compound; case; functional; remark; E_seg^FS, substitutional solute from bulk Al3Sc to the Al3Sc fracture surface (negative = bound) [eV]
substitutional Si on Sc sites at the Al3Sc(111)/TaN(0001) interface (WC-type TaN, Ta-terminated); area per solute 0.87 nm², supercell with 1:4 surface cells, rotation angle 0°, in-plane strains in TaN of -1.6% and -1.6%; r²SCAN; "not checked against measurements; an idealized interface, with no sites tried inside the TaN; the host has moments that may be an artifact; the conductor would break within itself first"; -0.98